{"compound": "MgNaAgSnS4", "space_group": "I-4", "method": "PET-OMat-S (machine-learned potential)", "remark": "doubtful: the cell and its end members may not have kept one structure", "alloy formation enthalpy from the I-4 parent compounds MgAg2SnS4 and MgNa2SnS4 [meV/atom]": 11.77}
{"compound": "intermetallic SrHfIrAl", "space_group": "F-43m", "method": "PET-MAD-S 1.6 (machine-learned potential)", "volume [Å³ per atom]": 19.1}
{"compound": "TiLuNO2", "space_group": "I2_12_12_1", "system": "at the lattice parameters of LaTiNO2", "method": "r2SCAN meta-GGA", "remark": "without LO-TO splitting", "highest phonon wavenumber at q = 0 (without LO–TO splitting) [cm⁻¹]": 782}
{"compound": "Ge3SeTe2", "space_group": "P3m1", "method": "DFT-LDA", "volume [Å³ per atom]": 24.4}
{"compound": "zinc-blende GaSb", "space_group": "F-43m", "system": "+2.25% shear strain between [110] and [001]", "method": "r2SCAN meta-GGA", "strain energy [meV/atom]": 1.979, "shear stress [GPa]": 0.978}
{"compound": "VWP2 (vanadium tungsten phosphide)", "space_group": "P-3m1", "method": "r2SCAN+SOC", "volume [Å³ per atom]": 13.8}
{"compound": "CdZn2S3 (cadmium zinc sulfide)", "space_group": "P3m1", "system": "biaxially strained by +2.4% in the (11-20) plane, cell otherwise fixed", "method": "DFT (PBEsol)", "mean nearest-neighbour (NN) spacing [Å]": 2.386, "minimum distance from S to its nearest neighbors [Å]": 2.350, "maximum distance from S to its first-shell neighbors [Å]": 2.561}
{"compound": "Lu2O3", "space_group": "C2/m", "method": "DFT (PBEsol)", "static dielectric constant": 33.6, "experiment": "Lu2O3 (cubic, Ia-3): static permittivity = 12.5 (bulk value)"}
{"compound": "Ta3VPt4", "space_group": "I4/mmm", "method": "r2SCAN+SOC", "ΔE_f [eV per atom]": -0.66}
{"compound": "scandium(III) sulfide", "space_group": "R-3c", "system": "(11-20) biaxial strain, ε = -0.8%", "method": "DFT (PBEsol)", "remark": "without LO-TO splitting", "highest phonon wavenumber at q = 0 (without LO–TO splitting) [cm⁻¹]": 347}
{"compound": "Al4P2AsSb", "space_group": "I-42m", "method": "GFN1-xTB (tight binding)", "remark": "without LO-TO splitting", "highest phonon wavenumber at q = 0 (without LO–TO splitting) [cm⁻¹]": 394}
{"compound": "CaZnMo2O8 (calcium zinc molybdenum oxide)", "space_group": "I-4", "method": "MACE-MPA-0 (machine-learned potential)", "volume [Å³ per atom]": 12.6}
{"compound": "Sr2SbCl", "space_group": "R-3m", "method": "HSE12", "computed minimum vertical band gap [eV]": 1.819, "directional harmonic mean hole mass ⟨1/m_h*⟩⁻¹ [m₀]": 0.540}
{"compound": "ZnZrRuRh", "space_group": "F-43m", "method": "DFT-LDA", "ΔE_f [eV per atom]": -0.53}
{"compound": "β-selenium dioxide", "space_group": "Pmc2_1", "system": "(001) biaxial strain, ε = +0.8%", "method": "PET-OMat-S+D3(BJ) (machine-learned potential)", "remark": "without LO-TO splitting", "highest phonon wavenumber at q = 0 (without LO–TO splitting) [cm⁻¹]": 886}
{"compound": "Fe4HfSi3", "space_group": "P4/mmm", "system": "-2% biaxial strain in the (001) plane", "method": "DFT (PBEsol)", "wavenumber of the lowest-lying optical phonon at the Brillouin zone centre (negative if imaginary) [cm⁻¹]": 176.9}
{"compound": "intermetallic HfCuAg", "space_group": "I4mm", "method": "BEEF-vdW", "basal-plane resistivity scaling figure of merit (ρ_0λ) [10⁻¹⁶ Ω m²]": 14.33, "bulk resistivity × MFP, c direction [10⁻¹⁶ Ω m²]": 37.68}
{"compound": "silver indium telluride", "space_group": "I-42m", "system": "(110) biaxial strain, ε = -1%", "method": "evGW0@r2SCAN", "computed minimum vertical band gap [eV]": 1.916, "experiment": "unstrained AgInTe2 (I-42d): smallest direct gap = 1.12 eV (300 K, absorption)"}
{"compound": "intermetallic HfCo2Au", "space_group": "P4/mmm", "method": "rVV10", "ΔE_f [eV per atom]": -0.29}
{"compound": "magnesium telluride", "space_group": "R-3m", "system": "uniaxial strain ∥ [11-20]: +1%", "method": "vdW-DF", "wavenumber of the lowest-lying optical phonon at the Brillouin zone centre (negative if imaginary) [cm⁻¹]": 53.52}
{"compound": "intermetallic NiPt3", "space_group": "Pmmm", "method": "DFT (PBEsol)", "remark": "without LO-TO splitting", "highest phonon wavenumber at q = 0 (without LO–TO splitting) [cm⁻¹]": 213}
{"compound": "intermetallic CaLaIr2", "space_group": "Fm-3m", "method": "WC", "ΔE_f [eV per atom]": -0.29}
{"compound": "Nb2PdSi2 (niobium palladium silicide)", "space_group": "Immm", "system": "uniaxial strain ∥ [100]: -0.75%", "method": "PET-OMat-S (machine-learned potential)", "wavenumber of the lowest-lying optical phonon at the Brillouin zone centre (negative if imaginary) [cm⁻¹]": 96.17}
{"compound": "intermetallic CdLaAuGa", "space_group": "F-43m", "method": "MS-PBEl", "volume [Å³ per atom]": 22.5}
{"compound": "HfTiO6 (hafnium titanium oxide)", "space_group": "Pm", "method": "rVV10", "remark": "doubtful", "directional harmonic mean hole mass ⟨1/m_h*⟩⁻¹ [m₀]": 6.075}
{"compound": "TiHf2GeC4", "space_group": "P3m1", "method": "SCAN+rVV10", "ΔE_f [eV per atom]": -0.17}
{"compound": "intermetallic NbNi3", "space_group": "Pm-3m", "method": "DFT (PBEsol)", "computed band-gap energy [eV]": 0.00}
{"compound": "MgZn3O4 (magnesium zinc oxide)", "space_group": "I-42m", "system": "uniaxial strain ∥ [100]: +1%", "method": "PBEsol on HSE06 bands + SOC", "one-third of the trace of the electron mobility tensor at 300 K [cm2/V·s]": 217.3, "μ_n (∥ stress, 300 K) [cm2/V·s]": 219.6, "mean transverse electron mobility (⊥ to the loading axis, 300 K) [cm2/V·s]": 216.2}
{"compound": "intermetallic WRu4Al3", "space_group": "P4/mmm", "method": "r2SCAN meta-GGA", "electronic density of states near the Fermi level (within about 0.2 eV) [states/eV per atom]": 0.293}
{"compound": "Al3InN3Sb", "space_group": "Pm", "method": "HSE06 hybrid DFT", "electronic density of states near the Fermi level (within about 0.2 eV) [states/eV per atom]": 0.116}
{"compound": "HfWTi2C4 (hafnium tungsten titanium carbide)", "space_group": "R3m", "method": "PET-OMAD-S (machine-learned potential)", "elastic modulus C44 [GPa]": 196.3, "Voigt-Reuss-Hill Poisson ratio ν_VRH": 0.232, "polycrystalline longitudinal sound velocity [km s⁻¹]": 7.022, "transverse elastic wave velocity in the polycrystal [km s⁻¹]": 4.146, "θ_D from the mean sound velocity [K]": 624.2}
{"compound": "rutile-type zirconium dioxide", "space_group": "P4_2/mnm", "system": "under 6 GPa pressure", "method": "rigid-ion Morse (force field)", "remark": "without LO-TO splitting", "highest phonon wavenumber at q = 0 (without LO–TO splitting) [cm⁻¹]": 968, "experiment": "ZrO2 (monoclinic, P21/c) at ambient pressure: highest zone-centre phonon = 757 cm⁻¹ (highest Raman-active mode, Raman spectroscopy)"}